Formula; Symmetry; Case; Functional; Remark; Result
V3Mn2ReCo3Pt3; P-1; -0.75% biaxial strain in the (100) plane; PBEsol+DMFT; -; "long-time d-shell moment in the paramagnet (maximum over sites) 1.755 Bohr magnetons; instantaneous d-shell moment (maximum over sites) 2.584 Bohr magnetons; quasiparticle mass renormalization 2.679"
FePd8; I4/mmm; -; EAM (force field); without LO-TO splitting; top zone-centre optical mode 202 cm⁻¹
CrFeIr2; P2/m; -; PBEsol; -; "cell parameter a 4.533 Å; b-axis lattice constant 2.650 Å; length of lattice vector c 8.285 Å; D_calc 16.43 g/cm³; average nearest-neighbour interatomic distance 2.525 Å; angle between the a and c axes of the conventional cell 90.27 °"
In5Ga2P6As; R3m; -; HSE06; -; calculated minimum direct band gap 0.949 eV
Sc2NaAgTe4; Ima2; -; PBEsol; -; formation enthalpy -0.90 eV per atom
C2H6Hg; P21/c; at 1 GPa; HSE06+D3; -; "cell parameter a 7.176 Å; b-axis lattice constant 7.754 Å; length of lattice vector c 7.438 Å; D_calc 4.186 g/cm³; average nearest-neighbour interatomic distance 1.202 Å; minimum first-shell distance around H 1.088 Å"
CrB3; R-3m; -; r2SCAN; -; mean density of states in a window of roughly ±0.2 eV centred on E_F 0.166 states/eV per atom
C22H12N2O2S; P-1; at 2 GPa; rVV10; doubtful; average electron effective mass 4.14 m_e